Within DD-PBE0 on HSE06 geometries, substitutional tungsten on the hafnium site paired with the oxygen vacancy (W_{Hf}–V_{O}) in m-hafnia (charge +1, spin 1/2, on the O site with 4 Hf at a mean 2.20 Å, about C1 symmetry, nucleus: Hf with 7 O at 2.03 to 2.25 Å, 3.34 Å from the atom with the most spin) (remark: hardly checked against measurements for such a metal; the isotropic part lacks core polarization) is found to have an isotropic hyperfine coupling constant of ¹⁷⁷Hf of 11.4 MHz and a ¹⁷⁷Hf anisotropic hyperfine parameter b (A∥ = a + 2b) of 0.51 MHz.